First-principles data

| Formula | Symmetry | Case | Functional | Remark | Result | measured |
|---|---|---|---|---|---|---|
| PbTl2GeTe2 | - | atomically thin sheet, +1.2% uniaxial strain along the shortest lattice vector | GGA-PBEsol | doubtful | density of states within about 0.2 eV of the Fermi level 0.052 states/eV per atom | - |
| KNaSe | P4/nmm | - | r²SCAN | - | elastic constant C33 38.67 GPa; elastic constant C44 10.14 GPa; Poisson's ratio (Hill average) 0.277; longitudinal speed of sound in a polycrystal 3.808 km/s; transverse speed of sound in a polycrystal 2.114 km/s; elastic Debye temperature 222.1 K | - |
| Se | P3_121 | biaxially strained by +0.75% in the (0001) plane | LDA | - | hole mass (harmonic mean over directions) 0.227 m_e | unstrained Se (trigonal, P3121): hole mass 1.4 m_e (density-of-states) |
| D03 Fe3Al | - | - | GGA-PBE | - | density of states within about 0.2 eV of the Fermi level 0.822 states/eV per atom; mean Fermi velocity 2.702 10⁵ m/s; spin polarisation near the Fermi level -48.60 %; largest spin moment on one atom 2.325 μB | ordered moment 1.46 μB (D03, for Fe, 298 K, A site, neutron diffraction) |
| GaAlNSb | P3m1 | - | GGA-PBEsol | - | density 5.359 g/cm³; mean distance to the nearest neighbour 2.110 Å; lattice constant a 3.131 Å; lattice constant c 8.482 Å; mean distance from the Sb site to its 4 nearest neighbours 3.026 Å | - |
| NbTi | Pm-3m | - | LDA | - | volume 16.4 Å³/atom | - |
| InN | - | biaxially strained by +1% in the (0001) plane | LDA | - | calculated band gap 0.00 eV | unstrained InN (wurtzite, P63mc): band gap 0.7 eV (298 K, approximate) |
| ordered Ta0.5Nb0.5Co3Al2 | Pmm2 | - | rev-vdW-DF2 | - | calculated band gap 0.00 eV | - |